KCdCl3 [Pnma] by G0W0 with the Bethe-Salpeter equation (from r²SCAN) -> lowest direct exciton energy (G0W0+BSE) 5.75 eV, calculated exciton binding energy included in the optical gap 0.73 eV
SrSiH2 [P2_1/m, no. 11] by r²SCAN+rVV10 -> formation enthalpy -0.46 eV per atom
NbNiGa [F-43m, no. 216] by GGA-PBE -> magnetic moment per atom 0.00 Bohr magnetons per atom
dicalcium magnesium disilicate [P-1, no. 2] by r²SCAN -> crystal density 3.18 g/cc, signed distance to the hull of all other phases (positive above) 60 meV atom⁻¹, cohesive energy Ec 6.11 eV per atom; vs expt.: Ca2MgSi2O7 (akermanite, P-421m): density = 2.94 g/cm³ (mineral specific gravity)
SrLaScO4 [Cmc2_1, no. 36] by r²SCAN -> magnetic moment per atom 0.00 Bohr magnetons per atom
LiAuSe2 [C2/m] by r²SCAN -> formation enthalpy -0.57 eV per atom
RbSnAs [P6_3mc, no. 186] by GGA-PBE -> volume 34.8 Å³/atom
Ni6CoO8 [Immm] by r²SCAN -> volume 9.4 Å³/atom
Cs2NaFe3O6 [C2] by r²SCAN -> largest local moment 3.51 μB, magnetization 0.00 T, lowest energy among non-FM spin configurations, referenced to FM -460 meV per magnetic atom
ordered K0.25Na0.75Cl [Pm-3m, no. 221] by r²SCAN+rVV10 -> calculated bandgap energy 5.58 eV
CsTiO(PO4) [P-3, no. 147] by r²SCAN -> crystal density 3.58 g/cc, cohesive energy Ec 5.58 eV per atom
BaNi2N [Cmcm] by the learned potential PET-OMATPES, at its own relaxed structure and not DFT's -> MLIP-relaxed volume 17.79 Å³/atom, MLFF-predicted E_form after MLFF relaxation -0.232 eV per atom, energy relative to competing phases from a machine-learning potential at its own optimized geometries 231 meV atom⁻¹